DFT results

## Cr3NiP4(101) slab [No. 6]
RPBE results
remark: on the second side of (101), next to Cr and P
barrier to splitting adsorbed N2 in RPBE: 2.00 eV
barrier to splitting gaseous N2 in RPBE: 1.87 eV
transition-state energy for splitting N2 in RPBE: 1.865 eV

## Pr3Ni4Ga4(211) slab [No. 217]
RPBE results
remark: on the Pr side of (211), next to Ga and Pr
barrier to splitting adsorbed N2 in RPBE: 1.25 eV
barrier to splitting gaseous N2 in RPBE: 0.63 eV
energy of N2's fragments side by side in RPBE: -1.04 eV
transition-state energy for splitting N2 in RPBE: 0.633 eV

## Y12Ni6Bi(100) slab [No. 204]
RPBE results
remark: on (100), next to Ni and Y
barrier to splitting adsorbed N2 in RPBE: 0.67 eV

## Ti5Al11(114) slab [No. 99]
RPBE results
remark: on the second side of (114), next to Al and Ti
barrier to splitting adsorbed N2 in RPBE: 0.39 eV
transition-state energy for splitting N2 in RPBE: -0.447 eV
energy of N2's fragments side by side in RPBE: -2.88 eV

## Nd4GeSe3(100) slab [No. 139]
RPBE results
remark: on (100), next to Ge and Nd
barrier to splitting adsorbed N2 in RPBE: 2.45 eV
barrier to splitting gaseous N2 in RPBE: 2.26 eV
energy of N2's fragments side by side in RPBE: -0.17 eV
transition-state energy for splitting N2 in RPBE: 2.263 eV

## TiAlSi(010) slab [No. 63]
RPBE results
remark: on (010), next to Si and Ti
barrier to splitting adsorbed N2 in RPBE: 1.82 eV
barrier to splitting gaseous N2 in RPBE: 1.47 eV
transition-state energy for splitting N2 in RPBE: 1.474 eV